First-principles data

Q: What does r2SCAN+rVV10 give for a Si atom (in a molecule with no bond to the surface; bonded to 3 O and C) of intact adsorbed SiPh(OMe)3 on β-Si3N4 (0001) with surface densities of 6.0 nm⁻² for NH2 and 6.0 nm⁻² for NH (coverage 0.67 per nm²)?
A: The bonded Si–O distance is 1.63 angstrom, the bonded Si–C distance is 1.85 angstrom and the z − z(top heavy atom of the adsorbate-free surface) is 3.5 angstrom.